{"compound": "ordered HfS1.75Se0.25", "space_group": "P3m1, #156", "method": "PBE+D3(BJ)", "elastic modulus C13 [GPa]": 7.94, "elastic modulus C33 [GPa]": 42.34, "elastic modulus C44 [GPa]": 12.00, "ν (Hill average)": 0.208}